Ir(Me-amd)(CO)2 adsorbed on Al/Ir-terminated IrAl(110), Me-amd: N,N'-dimethylacetamidinate
functional: rev-vdW-DF2
d_min(Ir–Al), adsorbate Ir to surface Al: 2.41 Å
minimum Ir(ads)-Ir(surf) bond distance: 2.66 Å
d_min(N–Ir), adsorbate N to surface Ir: 2.15 Å
d_min(N–Al), adsorbate N to surface Al: 2.04 Å
d_min(C–Ir), adsorbate C to surface Ir: 2.00 Å
longest C–N bond in the adsorbed species: 1.48 Å